Simulation summary

Formula	System	Method	Remark	N-H bond length, charge state 0 [Å]	Harmonic N-H stretch wavenumber, charge state 0 [cm-1]	Anharmonically corrected N-H stretching frequency, q = 0 [cm-1]	Harmonic N–D stretching frequency, charge state 0 [cm-1]	Anharmonic N-D stretch wavenumber at charge state 0 [cm-1]
SiO2/Si0.75Ge0.25(001) strained to Si	Si dangling bond (backed by two Si and one Ge, a model of the Pb1 centre) with added NH2 near the interface, 1.0 Å into the Si0.75Ge0.25 from interface 1	r²SCAN	one site in one model; the passivant also bonds to other atoms; its depth differs with its charge; this method missed its lab check	1.023	3410	3260	2492	2411
regular C-C bond with added NH near the interface of SiO2 on the polar faces of 4H-SiC (model 4)	1.1 Å into the 4H-SiC from interface 1, the Si face, (0001), of 4H-SiC against SiO2	r²SCAN	one site in one model; the defect moves or rebonds away from this site; this method missed its lab check	1.009	3570	3423	2608	2529